A film with its surfaces parallel to the (101) planes of B2Co2Gd (around 10 Å in thickness) was studied in DFT-PBEsol, where its vacuum work function equals 4.85 eV.

A (110) slab of Au3GaMg4 [P4/mmm, tetragonal] (film thickness 4.6 Å) was studied in r2SCAN+SOC, where its vacuum work function equals 4.02 eV.

A (100) slab of Pd7Ti [I4/mmm, tetragonal] (film thickness 3.9 Å) was studied in DFT-r2SCAN, where its vacuum work function equals 4.82 eV.

The (001) surface of LaPd4Sn2 [P42/mnm] (8.5 Å film) was studied in rev-vdW-DF2, where its vacuum work function equals 4.32 eV.

The (010) surface of Ga5Ge [Cmmm] (17.9 Å film) was studied in DFT-HSE06, where its vacuum work function equals 4.32 eV.

Within DFT-r2SCAN, the (0001) surface of Cr3Fe [R-3m] (6.4 Å film) (remark: doubtful) is found to have a vacuum work function of 3.61 eV.

The (100) surface of CaIrP [I41md] (8.3 Å film) was studied in DFT-HSE06, where its vacuum work function equals 3.29 eV.

The (100) surface of Au4InSnSb2 [I4/mmm] (8.5 Å film) was studied in DFT-HSE06, where its vacuum work function equals 4.37 eV.

Within DFT-r2SCAN, a (0001) slab of hexagonal terbium(III) oxide (film thickness 5.8 Å) (remark: doubtful: the cells may be in different spin or electronic states, so their differences needn't come from the stated change) is found to have a vacuum work function of 3.56 eV. In the lab, Tb2O3 (Ia-3) shows a work function of 2.1 eV (apparent (Richardson) work function, thermionic emission).

Within DFT-r2SCAN, a (001) slab of Pt2Rh [I41/amd, tetragonal] (film thickness 5.8 Å) is found to have a vacuum work function of 5.45 eV.

Within DFT-r2SCAN, a film with its surfaces parallel to the (100) planes of HfN4Sc5 (roughly 13 angstroms thick, using the ordered phase's crystallographic axes) is found to have a vacuum work function of 2.56 eV.

A film with its surfaces parallel to the (10-10) planes of CoGeNi (approximately 11 Å thick, indexed in the ordered unit cell, with Pt on the outermost Co sites) was studied in DFT-PBEsol, where its vacuum work function equals 5.18 eV.